Crystal & Space group & System & Theory & Remark & Result & measured \\
\hline
Ca1 I3 In1 & Cmcm, no. 63 & neutral vacant I site & r²SCAN+rVV10 & - & vacancy-induced change in total magnetic moment 1 μB & - \\
Sc5 Se6 & C2/m, no. 12 & - & r2SCAN & - & shear modulus G 49 GPa; E 119 GPa & - \\
Ga3 Hf3 Nb2 & P6$_{3}$/mcm, no. 193 & (11$\bar{2}$2) surface & r2SCAN & - & surface energy σ 2.22 J/m2 & - \\
C1 N1 O1 Rb1 & Ima2, no. 46 & gap: HSE06 & the Bethe-Salpeter equation (on r²SCAN's bands) & - & BSE binding energy of the lowest singlet exciton 2.119 eV; energy offset ΔE of the lowest optically bright exciton from the lowest singlet state 479 meV; splitting between the lowest singlet and the first non-dark singlet 460 meV; total oscillator strength f$_{tot}$ of the first bright exciton 0.24 per nm³; oscillator strength of the first bright exciton along its strongest polarization direction 0.7 per nm³; singlet–triplet energy gap ΔE$_{ST}$ 1136.1 meV & - \\
Ca8CrNb7O24(O2)4 & P1 & - & r2SCAN & the magnetic order is undecided & magnetization M 0.02 Bohr magnetons per atom & - \\
Ga1 Li1 & Fd$\bar{3}$m, no. 227 & - & r2SCAN & - & shear modulus G 44 GPa; E 103 GPa & - \\
BaGeN & P4/nmm & elements: metals & r2SCAN & - & ΔE for the lowest-energy site swap of two unlike atoms 2.71 eV & - \\
Cu1 La3 S7 Si1 & P6$_{3}$, no. 173 & - & HSE06 & - & calculated bandgap energy 2.67 eV & - \\
LiIn5S8 & P-42m & - & r²SCAN+rVV10 & - & E$_{form}$ -0.83 eV atom⁻¹ & - \\
ordered In$_{0.75}$Al$_{0.25}$Sb & P$\bar{4}$3m, no. 215 & (331) surface & r²SCAN+rVV10 & - & surface energy σ 0.70 J/m2 & - \\
LiAlGeTe4 & I-4 & - & r²SCAN+rVV10 & - & bulk modulus K 26 GPa & - \\
ordered ZnSe$_{0.2}$S$_{0.8}$ & I$\bar{4}$m2, no. 119 & - & r²SCAN+U, scaled to measurement & - & E$_{em}$(Mn²⁺) from r²SCAN+U 2.16 eV & - \\
B12 Hf1 & Fm$\bar{3}$m, no. 225 & - & r2SCAN & - & mass density 5.11 g/cm³; energy above the lowest-energy combination of other phases 52 meV atom⁻¹; cohesive energy per atom 6.40 eV atom⁻¹; N(E$_{F}$) 0.10 per eV per atom & - \\
ordered W$_{0.875}$Mo$_{0.125}$ & R$\bar{3}$m, no. 166 & - & revTPSS & - & V/N 15.6 Å^3/atom & - \\
Ag10Si3S11 & P-1 & - & the study of doping limits (r²SCAN, against HSE06's band edges) & - & E$_{CBM}$ − E$_{pin}$ for n-type doping 0.93 eV & - \\
MnAuSn & F-43m & (111) surface & r2SCAN & on the Mn side of (111), N next to Mn, H to Au and Mn & r2SCAN final-state (FS) energy of NH$_{3}$ split into neighbouring adsorbates 0.03 eV & - \\
CaLaN4 & P4/mmm & - & r²SCAN+rVV10 & - & shear modulus G 40 GPa; E 107 GPa & - \\
Ni1 Pd1 Si2 & Pmc2$_{1}$, no. 26 & (120) surface & r2SCAN & on the PdSi side of (120), S next to Si, H to Ni & energy barrier for H$_{2}$S dissociation from the molecularly adsorbed state (r²SCAN) 0.25 eV; transition-state energy E$_{TS}$ for dissociative adsorption of H$_{2}$S (r²SCAN) -0.263 eV; r2SCAN final-state (FS) energy of H$_{2}$S split into neighbouring adsorbates -1.13 eV & - \\
Al1 Ge1 Li1 Se4 & I$\bar{4}$, no. 82 & - & r²SCAN+rVV10 & - & mass density 4.13 g/cm³; energy above the lowest-energy combination of other phases 11 meV atom⁻¹; cohesive energy per atom 3.72 eV atom⁻¹ & - \\
Mg2 S2 Te1 Zn1 & Cmc2$_{1}$, no. 36 & - & HSE06 & - & calculated bandgap energy 3.47 eV & - \\
Al2 S8 Zn5 & I$\bar{4}$m2, no. 119 & - & DD-r²SCANH with spin-orbit coupling & - & calculated bandgap energy 4.20 eV & - \\
Be1 Sb2 Si1 & I$\bar{4}$2d, no. 122 & (116) surface & r²SCAN+rVV10 & - & surface energy σ 0.94 J/m2 & - \\
zinc-blende BeS & - & - & r²SCAN+rVV10, averaged at 300 K & - & mean hole effective mass m$_{h}$* 0.67 m_e & - \\
Mn3 O4 & I4$_{1}$/amd, no. 141 & - & HSE06 & - & calculated E$_{g}$^dir 2.95 eV; mass density 4.83 g/cm³; energy above the lowest-energy combination of other phases -70 meV atom⁻¹ & density = 4.84 g/cm³ (tetragonal, 298 K) \\